1. m-HfO2, pair made of C replacing O and La replacing Hf (C_O–La_Hf), charge -2, spin 1/2, on the O site with 4 Hf at a mean 2.20 Å, about C1 symmetry, nucleus: O with 2 Hf at 1.97 to 2.05 Å and 1 La at 2.27 Å, 4.43 Å from the atom with the most spin: hybrid DFT (HSE06) isotropic ¹⁷O hyperfine constant A_iso -10.3 MHz, anisotropic part b of the ¹⁷O hyperfine interaction (A∥ = a_iso + 2b) -2.12 MHz, C_Q(¹⁷O) 1.61 MHz, asymmetry of the EFG tensor 0.30, Voronoi spin population of the atom 0.013 electrons, atomic s spin population ρ_s (PAW sphere) 0.001 electrons
2. theta-Al2O3 [C2/m], Si replacing Al (Si_Al), charge 0, spin 1/2, on the Al site with 4 O at a mean 1.77 Å, about C1 symmetry, nucleus: O with 3 Al at 1.77 to 1.85 Å, 3.22 Å from the atom with the most spin: PBEsol on HSE06 geometries (remark: this charge is never the stable one) isotropic ¹⁷O hyperfine constant A_iso -49.5 MHz, anisotropic part b of the ¹⁷O hyperfine interaction (A∥ = a_iso + 2b) -3.52 MHz, C_Q(¹⁷O) 2.72 MHz, Voronoi spin population of the atom 0.035 electrons